Computed values

compound  symmetry  system  theory  calculated gap at face [eV]
Zn2Si2AsP3  C2  (001) surface, ending in half a plane of As over Zn  DFT (r2SCAN)  1.12
Ag2MgGeO4  I-4  (100) surface, ending in O over O and Ag2MgGe  DFT (r2SCAN)  0.40
Zn3Ba2As2O2  #139  (103) facet, a half layer of ZnO termination above BaZn  DFT (r2SCAN)  0.49
C8H24Cl4N2Pb  #36  (100) facet, H termination above 2 H, C and C  r²SCAN+rVV10  3.57
Sr3AlHO4  I4/mcm  (101) surface, ending in half a plane of HO2 over Sr, O, SrAl, O, Sr, HO2 and Sr  DFT (r2SCAN)  3.43
Na6(PO4)2·H2O  C2/c  (110) surface, ending in half a plane of O over half a plane of O and H  DFT (r2SCAN)  3.66
SrCoAsO5H  #19  (110) facet, O termination above O, Sr and AsO2  r²SCAN+U  3.14
calcium ferrite-type Al2CaO4  #62  (001) facet, O termination above CaO  DFT (r2SCAN)  3.92
ordered Mg0.75Cd0.25Te  #115  (114) facet, Mg3CdTe4 termination above Mg3CdTe4  r²SCAN+rVV10  2.46
KH3S2O8  #14  (011) facet, H termination above 2 O and H  DFT (r2SCAN)  6.54
Sr3NiNb2O9  P-3m1  (0001) surface, ending in half a plane of Ni over SrO3  r²SCAN+U  2.49
GaNi2Ti2Sb  #122  (101) facet, a half layer of Ni termination above TiSb, Ni and TiGa  DFT (r2SCAN)  0.21
pyrochlore Sc2Mn2O7  -  (110) facet, a half layer of O termination above a half layer of MnSc, a half layer of O and MnScO3  r²SCAN+U  1.09
Ba2ZnTeO6  Fm-3m  (110) surface, ending in 2 O over Ba2ZnTeO2  DFT (r2SCAN)  1.11
C6H3B3F9K3  #2  (011) facet, F termination above F, a half layer of K, BF, H and F  r²SCAN+rVV10  4.96
two-layer pseudowollastonite (CaSiO3)  C2/c  (11-1) surface, ending in Ca over O, SiO, O and Ca  DFT (r2SCAN)  4.35
Fe2(SO4)3  R-3  (0001) surface, ending in Fe over 3 O  r²SCAN+U  1.96
GdP5  P21/m  (10-1) surface, ending in P over GdP2  DFT (r2SCAN)  0.27
GaAlP2  I-42d  (001) surface, ending in half a plane of P over GaAl  DFT (r2SCAN)  1.15
BaAg2MnV2O8  P-3  (10-10) surface, ending in O (out of AgVO2) over AgVO (out of AgVO2) and O  r²SCAN+U  2.12
Ni2V2O7  C2/m  (010) surface, ending in Ni over 2 O  r²SCAN+U  2.11
half-Heusler CoTiSb  #216  (110) facet, CoTiSb termination above CoTiSb  DFT (r2SCAN)  0.40
SnBa2F8  #12  (110) facet, F termination above Ba  DFT (r2SCAN)  5.00
ordered Cu2Hg0.6Zn0.4SnS4  #5  (001) facet, a half layer of Hg termination above S, Cu, S, Sn, S, Cu, S, Hg, S, Cu, S, Sn and S  DFT (r2SCAN)  0.12